Calculated properties

[HSE06] BiAuLi₂ (space group Cmcm, No. 63): calculated band-gap energy = 0.00 eV